matlockite-type BaBrF (P4/nmm) by r2SCAN+U, at the ground state's structure -> estimated energy gap from the Eu²⁺ 5d level to the bottom of the conduction band 0.17 eV
BaBrCl (P4/nmm) by r2SCAN+U, at the ground state's structure -> estimated energy gap from the Eu²⁺ 5d level to the bottom of the conduction band 1.29 eV
Ba2H3(BH4) (P3m1) by r2SCAN+U, at the ground state's structure -> estimated energy gap from the Eu²⁺ 5d level to the bottom of the conduction band 0.24 eV
BF4Rb (P-43m) by r2SCAN+U, at the ground state's structure -> estimated energy gap from the Eu²⁺ 5d level to the bottom of the conduction band 1.34 eV
SrBr2 (P-3m1) by r2SCAN+U, at the ground state's structure -> estimated energy gap from the Eu²⁺ 5d level to the bottom of the conduction band 0.92 eV
F6Rb2Si (Fm-3m) by r2SCAN+U, at the ground state's structure -> estimated energy gap from the Eu²⁺ 5d level to the bottom of the conduction band 0.81 eV
Al2S4Sr (I-4) by r2SCAN+U, at the ground state's structure -> estimated energy gap from the Eu²⁺ 5d level to the bottom of the conduction band 1.03 eV
Ca2S4Si (Pnma), site: Ca2 by r2SCAN+U, at the ground state's structure -> estimated energy gap from the Eu²⁺ 5d level to the bottom of the conduction band 0.44 eV
KNaS (Pnma) by r2SCAN+U, at the ground state's structure -> estimated energy gap from the Eu²⁺ 5d level to the bottom of the conduction band 0.10 eV
KNaSiO3 (P21) by r2SCAN+U, at the ground state's structure -> estimated energy gap from the Eu²⁺ 5d level to the bottom of the conduction band 0.06 eV
BaCaSiS4 (Pnma) by r2SCAN+U, at the ground state's structure -> estimated energy gap from the Eu²⁺ 5d level to the bottom of the conduction band 0.78 eV
KRbS (Pnma) by r2SCAN+U, at the ground state's structure -> estimated energy gap from the Eu²⁺ 5d level to the bottom of the conduction band -0.09 eV